MACE-MPA-0 (machine-learned potential) gives Sr$_2$AuSn (Amm2) (remark: doubtful: it relaxed to a cell whose proportions differ from the given one's by over 8%) an enthalpy of formation of -0.67 eV atom⁻¹.